PET-OMat-S (machine-learned potential) predicts that NbSi₄Ti (space group C2/m) (+1.5% biaxial strain in the (001) plane) has an elastic strain energy of 4.683 meV per atom and an avg. in-plane stress (+ = tension) of 3.347 GPa.
MACE-MPA-0 (machine-learned potential) predicts that CMoW (space group Pnc2) (+3% uniaxial strain along [100], other dimensions held) has an elastic strain energy of 16.98 meV per atom and a σ (uniaxial, tension positive) of 13.86 GPa.
vdW-DF-cx gives cubic BaZrO3 (space group Pm-3m) (-0.8% uniaxial strain along [110]) an elastic strain energy of 0.693 meV per atom and a σ (uniaxial, tension positive) of -1.876 GPa.
MACE-MPA-0 (machine-learned potential) gives AgCuNi₄Sn₂ (space group R3̄m) (+1.5% biaxial strain in the (10-10) plane) an elastic strain energy of 2.522 meV per atom and an avg. in-plane stress (+ = tension) of 1.974 GPa.